one substitutional boron atom on the titanium sublattice 0.6 Å beneath the Si/Ti-terminated (131) facet of TiSi2 in the C54 structure, unit cell with a < b < c, B leaves the site during geometry optimization / BEEF-vdW on rescaled rev-vdW-DF2 geometries (remark: the same calculation in rev-vdW-DF2 missed its lab check on pure metals; metastable, as a structure with a displaced host atom lies over 1 eV lower) / substitution energy (B taken from gaseous BH3 minus 3/2 H2, Ti returned to solid Ti): 2.78 eV
N in place of one Mo atom 2.4 Å below the Si-terminated hexagonal MoSi2(10-11) surface, N relaxes off the site / RPBE on rescaled rev-vdW-DF2 geometries (remark: the same calculation in rev-vdW-DF2 missed its lab check on pure metals; metastable, as the impurity lies lower away from the site) / substitution energy (N taken from gaseous NH3 minus 3/2 H2, Mo returned to solid Mo): 3.53 eV / segregation energy (from the like site 4.6 Å deep, negative if this site is favored): -1.27 eV
Ag in place of one Rh atom 4.5 Å below the stepped Rh(211) surface / rev-vdW-DF2 (remark: this method missed its lab check on pure metals) / substitution energy (Ag taken from solid Ag, Rh returned to solid Rh): 1.15 eV
Cu_Al defect 4.4 Å beneath the Al/Ir-terminated (110) surface of IrAl / BEEF-vdW on rescaled rev-vdW-DF2 geometries (remark: the same calculation in rev-vdW-DF2 missed its lab check on pure metals) / substitution energy (Cu taken from solid Cu, Al returned to solid Al): 1.98 eV